First-principles data

Nb_Rh in Rh(110) (site depth 1.2 Å) was studied in rev-vdW-DF2, where its height of Nb above the clean surface's top atoms equals -1.10 Å, its displacement of Nb from the lattice site equals 0.10 Å, its distance from Nb to the nearest Rh equals 2.60 Å, its Bader charge of Nb equals 1.38 e and its largest displacement of a host atom equals 0.05 Å.
Within rev-vdW-DF2, Nb_Pd in Pd(100) (site depth 1.9 Å) is found to have a height of Nb above the clean surface's top atoms of -1.85 Å, a displacement of Nb from the lattice site of 0.08 Å, a distance from Nb to the nearest Pd of 2.69 Å, a Bader charge of Nb of 1.51 e and a largest displacement of a host atom of 0.05 Å.